{"formula": "trigonal W2SSe3", "sg": "P3m1, No. 156", "xc": "LAK", "remark": "doubtful: it includes the strain energy of another functional's geometry", "relative energy vs. Imm2 ordering [meV per atom]": 4.407}
{"formula": "orthorhombic intermetallic FeCoPt2", "sg": "Pmmm, No. 47", "xc": "SevenNet-l3i5 (machine-learned potential)", "average volume per atom [Å3/atom]": 13.3}
{"formula": "Zn5HgSe3Te3", "sg": "P3m1", "case": "at 0.5 GPa", "xc": "DFT-HSE06", "theoretical energy band gap [eV]": 1.24}
{"formula": "orthorhombic barium copper oxide (BaCu3O4)", "sg": "Cmmm, No. 65", "case": "+2.25% uniaxial deformation along [001], cell otherwise fixed", "xc": "PBEsol+DMFT", "largest paramagnetic-state d-shell local moment at long times [Bohr magnetons]": 0.444, "maximum equal-time d-shell moment [Bohr magnetons]": 0.906, "quasiparticle mass enhancement": 3.007}
{"formula": "orthorhombic intermetallic Mn2Fe2Pd3", "sg": "Imm2, No. 44", "xc": "DFT-HSE06", "remark": "doubtful: it includes the strain energy of another functional's geometry", "formation energy [eV/atom]": 0.04}
{"formula": "tetragonal manganese ruthenium indium nitride (Mn2RuInN)", "sg": "P4/mmm, No. 123", "xc": "SevenNet-l3i5 (machine-learned potential)", "remark": "without LO-TO splitting", "highest Γ-point phonon frequency [cm-1]": 564}
{"formula": "Hf2TaGe2", "sg": "P4/mbm", "xc": "DFT-r2SCAN", "average DOS within approximately ±0.2 eV of the Fermi level [states/eV per atom]": 0.345}
{"formula": "tetragonal zirconium tungsten oxide (ZrWO4)", "sg": "I41/amd, No. 141", "xc": "DFT-PBEsol", "remark": "without LO-TO splitting", "highest Γ-point phonon frequency [cm-1]": 612}